Computed values

According to PET-OMat-S (machine-learned potential), Fe6Co (001) [I4/mmm] (t_film = 9.8 Å) has a γ_surf of 2.66 J/m2.
At the r2SCAN level, Ge_Nb in Nb2C [P-3m1] (substituted fraction x = 1/18) shows a lattice parameter a of 3.122 Å, a c-axis lattice parameter of 5.003 Å, an average distance from the impurity site to the 3 nearest atoms of 2.562 Å and a relative change in mean atomic volume of -0.214 %.
At the r2SCAN level, neutral Xe_i in TlSbTeO6 [P312] (27 atoms/cell) shows a largest displacement magnitude among host-lattice atoms of 0.346 Å.
According to r2SCAN, Zr3CoGe2 (001) [Pnma] (t_film = 10.4 Å) has a nearest-neighbor distance averaged over all atoms of 2.535 Å, a film thickness measured between the outermost atomic centers of 9.149 Å and a shortest nearest-neighbor distance of 2.343 Å.
At the PBEsol level, neutral V_Cd (site 1 of 2) in ordered Cd0.25Zn0.75O [Pm] (32 atoms/cell) (remark: doubtful: the moment doesn't fit the electron count, so bands are partly filled on this k-mesh) shows a M_tot per cell of 1.159 μB and a largest on-site spin moment of 0.307 μB.
At the r2SCAN level, CoPdNi (100) [C2/m] (t_film = 15.9 Å) shows a nearest-neighbor distance averaged over all atoms of 2.453 Å, a film thickness measured between the outermost atomic centers of 14.18 Å and a shortest nearest-neighbor distance of 2.289 Å.
According to HSE06, Lu_Y in Y4ScSe4 [I4/m] (substituted fraction x = 1/16) has an electronic DOS in a window of about ±0.4 eV centered on the Fermi energy of 0.535 states/eV per atom.
According to PBEsol, Ru5Ni2Al7 [P4/mmm] has an electronic DOS in a window of about ±0.4 eV centered on the Fermi energy of 0.574 states/eV per atom, a polycrystalline shear modulus in the Voigt-Reuss-Hill approximation of 109.8 GPa, an aggregate Young's modulus Y (VRH) of 279.2 GPa, an elastic tensor component C11 of 315.4 GPa, an elastic tensor component C12 of 148.1 GPa and an elastic tensor component C13 of 141.3 GPa.
At the AM05 level, HfRhAs [Pnma] (remark: doubtful) shows an electronic DOS in a window of about ±0.4 eV centered on the Fermi energy of 0.252 states/eV per atom.
At the PBEsol+SOC level, Nb_Ti in TiCo2Al2 [I4/mmm] (substituted fraction x = 1/5) (remark: doubtful: the average over energy may be far from the value at the Fermi level itself, and can even change the other way) shows an electronic DOS in a window of about ±0.4 eV centered on the Fermi energy of 0.923 states/eV per atom.
According to r2SCAN+D3(BJ), a neutral Bi-on-Se antisite (site 2 of 2) in HBiSe2O6 [Cmc21] (60-atom cell, from the pure elements) (remark: doubtful: it includes the strain energy of another functional's geometry) has a defect formation energy of 0.63 eV.
At the r2SCAN+rVV10 level, double perovskite Y2CoMnO6 shows a magnetization M of 0.60 μ_B/atom.
At the r2SCAN+rVV10 level, Ga substituting for Sn in Ca2SnO4 [Pbam] (1 in 8) shows a calculated maximum gap around the Fermi energy of 3.453 eV and a calculated highest occupied to lowest unoccupied eigenvalue gap of 0.000 eV. Experiment gives undoped Ca2SnO4 (Pbam) a band gap of 5.05 eV.
At the HSE06 level, PdCrO4 (100) [I4_1md] (t_film = 9.5 Å) shows a magnetization M of 0.22 μ_B/atom.
According to LDA, Zr5Ga3 (101) [I4/mcm] (t_film = 11.9 Å) has an electronic DOS in a window of about ±0.2 eV centered on the Fermi energy of 1.218 states/eV per atom.
According to PBEsol, Mg6InGa5 (010) [C2/m] (t_film = 6.4 Å) has an electron work function of 3.90 eV.
At the r2SCAN+SOC level, Sc2Pt2Ga (100) [Immm] (t_film = 6.3 Å) (remark: doubtful: it includes the strain energy of another functional's geometry) shows a γ_surf of 1.65 J/m2.
According to r2SCAN, F substituting for O (next to 3 Zr) in PbZrO3 [P21/c] (1 in 24) has a calculated maximum gap around the Fermi energy of 3.077 eV and a calculated highest occupied to lowest unoccupied eigenvalue gap of 0.000 eV.
According to PBEsol, Mg4Ag2Au4InHg [P2/m] has a ΔEf of -0.39 eV per atom.
According to r2SCAN, Pd_V in CsCl-type VRu (25% Pd substitution) has a lattice parameter a of 3.005 Å, an average distance from the impurity site to the 8 nearest atoms of 2.623 Å and a relative change in mean atomic volume of 1.865 %.
According to HSE06, Pt6Ag5 (100) [C2/m] (t_film = 22.1 Å) has a calculated band gap of 0.00 eV.
At the PBEsol+DMFT level, Sr2NbO4 (100) [I4/mmm] (t_film = 4.0 Å) shows a max. long-lived d moment (PM state) of 0.326 μB, a maximum instantaneous local moment of a d shell of 1.448 μB and a ratio of the quasiparticle effective mass to the band mass of 1.329.
At the r2SCAN+D3(BJ)+SOC level, neutral V_Se (site 1 of 2) in Ag2Ga2Se3Po [C2] (32 atoms/cell) shows a calculated maximum gap around the Fermi energy of 0.448 eV and a calculated highest occupied to lowest unoccupied eigenvalue gap of 0.448 eV.
According to HSE06, LiNi2IO6 [R3] has a calculated maximum gap around the Fermi energy of 2.259 eV, a calculated highest occupied to lowest unoccupied eigenvalue gap of 2.259 eV and a largest on-site spin moment of 1.706 μB.
According to AM05, Hf_Sc in ScMnAsO [P4/nmm] (substituted fraction x = 1/8) (remark: doubtful) has a M_tot per cell of 12.1 μB.
According to r2SCAN+rVV10, a neutral Bi-on-Tl antisite (site 1 of 2) in YTl2BiS4 [P2/m] (32-atom cell, from the pure elements) has a defect formation energy of 2.05 eV.
According to PBEsol, CdInPSe [R3m] has a compression modulus of 59 GPa.
According to r2SCAN+SOC, Cu substituting for Ga (6-fold site) in Ca2Ga2O5 [Ima2] (1 in 8) has a substitution energy of 3.86 eV.
According to r2SCAN, Ti3Nb2MoSi2 [C2] has an average nearest-neighbor distance around Nb (CN = 14) of 2.903 Å and an average nearest-neighbor distance around Ti (CN = 14) of 2.910 Å.
At the optB88-vdW level, neutral H_i in Ti2IrGe2 [P4/mnc] (40 atoms/cell) shows an electronic DOS in a window of about ±0.4 eV centered on the Fermi energy of 0.694 states/eV per atom.
According to PBEsol, neutral V_Mo (site 2 of 3) in ordered W0.5Mo1.5N [P-4m2] (24 atoms/cell) has an electronic DOS in a window of about ±0.4 eV centered on the Fermi energy of 0.531 states/eV per atom.
At the r2SCAN level, SrCa2Al (110) [P4mm] (t_film = 5.4 Å) shows an electron work function of 2.72 eV.